First-principles data

Within r²SCAN+rVV10, the band of the bend of OH bonded to Si (mixed with the Si-O stretch of OH bonded to Si; motion of the slab's own bonds; 3 modes per cell) at the reacting site before the step O-H* + Si(nPr)(OMe)3 → O-Si(OMe)3* + C3H8 on hydroxylated α-cristobalite SiO₂(101) (single silanols, 4.9 OH/nm²) (computational cell 1.6 nm² in area) (remark: such values missed their lab check in r2SCAN+rVV10) is found to have a harmonic wavenumber (intensity-weighted mean) of 983 cm-1.